{"formula": "α-cristobalite SiO2 (101) with silanol number αOH = 4.9 nm⁻² (single silanols)", "case": "Se atom (in C6H17HfN2Se; bonded to H and Hf; accepting an H bond from O) of the adsorbed product of the step O-Hf(NEtMe)3* + H2Se → O-Hf(NEtMe)2(SeH)* + HNEtMe (earlier: Hf(NEtMe)4 binds at O-H and loses NEtMe as HNEtMe), coverage 0.61 × 10¹⁴ cm⁻²", "xc": "r2SCAN+rVV10", "remark": "the product may have lower forms", "bond length Se-H [Å]": 1.47, "bond length Se-Hf [Å]": 2.64, "hydrogen-bond length from H to its acceptor (accepted from O) [Å]": 2.27, "height above the adsorbate-free surface's top heavy atom [Å]": 2.0}
{"formula": "ZrO2 in the polar orthorhombic phase (space group Pca2_1, No. 29) with uncompensated V_O on 3.12% of O sites", "case": "(111) epilayer, biaxial strain ε∥ = 0%, cell contents Zr32O62", "xc": "r2SCAN+rVV10", "remark": "not checked against measurements", "lattice constant a [Å]": 5.266, "lattice constant b [Å]": 5.062, "lattice constant c [Å]": 5.064}
{"formula": "the reaction CH3N(C)CH2CH2N(CH2)CH3* → CH3N(C)CH2CH2N(CH)CH3* + H* on Al/Ni-terminated NiAl(110)", "xc": "rev-vdW-DF2", "remark": "this method missed its lab check", "activation barrier from the adsorbed reactant [eV]": 0.75}
{"formula": "the fcc Cu(111) / 4 atomic planes of bcc Ta(110) / hcp Ru(0001) junction", "case": "listed from the bottom up, matched at 25:18:22 surface cells, strained by up to 1.4%, each crystal's close-packed rows turned from the last one's by 10° then 5°", "xc": "DFT-PBEsol", "remark": "the same calculation in r2SCAN missed its lab check; an idealized interface", "work of adhesion (between the lower Cu and the Ta) [J/m²]": 3.63, "work of adhesion (between the Ta and the upper Ru) [J/m²]": 5.44}
{"formula": "antipolar orthorhombic (Pbca) HfO2 with Yb on 6.25% of the cation sites and compensating vacancies on 1.56% of the O sites", "case": "stress-free, one quasi-random Hf30Yb2O63 cell", "xc": "r2SCAN+rVV10", "volume per cation site [Å³]": 33.19}
{"formula": "spinel cobalt(II,III) oxide", "xc": "optB88-vdW//rev-vdW-DF2", "remark": "not checked against measurements; open d shells are described poorly without a U", "harmonic enthalpy of formation at 298 K (from solid Co and O2 gas at 1 bar) [eV/atom]": -1.261}
{"formula": "charge-compensated W-doped polar orthorhombic Hf0.5Zr0.5O2 (Pca2_1) with W on 6.25% and vacancies on 3.12% of the cation sites", "case": "fully relaxed Zr15Hf14W2O64 supercell, one special quasi-random structure", "xc": "DFT-HSE06", "remark": "not checked against measurements", "mean optical permittivity": 4.60}
{"formula": "4H-silicon carbide", "sg": "P63mc", "case": "C vacancy defect complexed with a Si antisite on the C site, 4H polytype, charge +2, C1 symmetry, atom: the defect's Si, with 4 Si as neighbours", "xc": "DFT-r2SCAN", "single-atom (Einstein) wavenumber (stiffest axis, with all other atoms held) [cm-1]": 522, "single-atom (Einstein) wavenumber (middle axis, with all other atoms held) [cm-1]": 500, "single-atom (Einstein) wavenumber (softest axis, with all other atoms held) [cm-1]": 464}
{"formula": "cubic HfN (hafnium nitride)", "sg": "Fm-3m", "case": "chlorine atoms randomly occupying nitrogen lattice sites, N-site fraction 12%, overall site fraction 5.8/100", "xc": "LDA on PBEsol geometries", "density of states at the Fermi level [states/(eV atom)]": 0.33}
{"formula": "P at the Σ5 (001) twist grain boundary in bcc Mo", "case": "one solute atom per 0.99 nm²", "xc": "DFT-r2SCAN", "remark": "not checked against measurements", "free-surface segregation energy from a substitutional site in bulk Mo (negative if bound) (solute at its most stable site on either fracture surface) [eV]": -3.81}
{"formula": "CCHCHCCHC* → CHCCHCHC* + C* on N-precovered Rh(111) (4.0 N/nm²)", "case": "surface cell area 1.01 nm²", "xc": "r2SCAN+rVV10//rev-vdW-DF2", "remark": "not checked against measurements; the layer rearranges into a higher form than its reference, and a lower one may exist; the slab's lower magnetic state isn't used", "reaction energy (each species adsorbed separately) [eV]": 0.34}
{"formula": "amorphous WO3 with an OH density of 4.1 nm⁻², as a model of native W oxide", "case": "tricarbonyl(trimethylenemethane)ruthenium adsorbed on a full inhibitor layer of acetic acid (bound by AcOH + OH* → C2H3O2* + H2O; 3.4 per nm²), 1.46 nm² supercell", "xc": "optB88-vdW//r2SCAN+rVV10", "remark": "not checked against measurements; one patch of a glass that a learned potential made", "molecular adsorption energy (negative if bound) [eV]": -0.97}